Simulation summary

Task: estimate the r2SCAN result for a neutral molybdenum monovacancy (VMo) in orthorhombic MoRu₇ (Cmm2) (Mo-rich limit, 32-atom supercell) (remark: doubtful: it includes the strain energy of another functional's geometry).
Answer: E_f 2.8 eV

Q: What does MACE-MPA-0 (machine-learned potential) give for a neutral nitrogen interstitial (Nᵢ) in fcc Rh (supercell size: 27 atoms, reference: pure elements)?
A: The E_f is 1.5 eV.